DFT results

Al5As3Sb2 (space group Cm) | GGA-PBEsol | mean distance from Al to its 4 nearest neighbours 2.543 Å
MoCrB4 (space group R-3m) | SevenNet-l3i5 (machine-learned potential) | elastic constant C44 137.9 GPa